Q: What does r2SCAN+U shifted to the HSE06 gap give for Ge2 Mo1 O6 [C2/c, No. 15]?
A: The calculated energy difference ΔE (absorption onset minus band gap) is 0.28 eV, the direct-transition absorption onset at α = 10 × 10⁴ cm⁻¹ is 4.14 eV, the direct optical absorption coefficient α at λ = 589 nm is 1.5 per μm and the theoretical maximum power conversion efficiency of a 0.5 μm thick solar cell from direct absorption is 16.9 %.

Q: What does r2SCAN shifted to the HSE06 gap give for Li3As [P63/mmc]?
A: The calculated energy difference ΔE (absorption onset minus band gap) is 1.42 eV, the direct-transition absorption onset at α = 10 × 10⁴ cm⁻¹ is 2.80 eV, the direct optical absorption coefficient α at λ = 589 nm is 0.00 per μm and the theoretical maximum power conversion efficiency of a 0.5 μm thick solar cell from direct absorption is 4.1 %.